First-principles data

formula & system & functional & remark & isotropic Si-29 hyperfine coupling constant of the atom with the largest spin density, charge state +1 [MHz] \\
\hline
Si_C near the interface of SiO2 on polar 4H-SiC faces, structure model 3 & 0.5 Å into 4H-SiC from interface 2 (C face, (000-1), 4H-SiC/SiO2), site bonded to 4 Si & HSE06 hybrid DFT & one site in one model; this method missed its lab check & -6.5 \\